Crystal & System & Functional & Remark & A$_{iso}$(¹⁷O) [MHz] & ¹⁷O hyperfine principal value (smallest in magnitude) [MHz] & Principal ¹⁷O hyperfine coupling constant of intermediate magnitude [MHz] & Principal ¹⁷O hyperfine coupling constant of largest magnitude [MHz] \\
\hline
amorphous InGaZnO$_4$ cooled from the melt at 270 K/ps & O atom (neighbours Ga at 1.82 Å (which has 3 O), Ga at 1.89 Å (4 O), In at 2.11 Å (6 O); 2.33 Å from the defect) at an O vacancy (charge +1; the missing O was bonded to 1 In, 1 Ga and 2 Zn; nearest metals Ga at 1.8 Å, Zn at 2.1 Å, In at 2.3 Å, Zn at 2.7 Å and Ga at 3.5 Å) & DFT (r2SCAN) & not checked against measurements; a learned potential made the glass; it may ionize in a larger cell; this form is never the stable one in HSE06 & -64.2 & -57.1 & -57.6 & -78.0 \\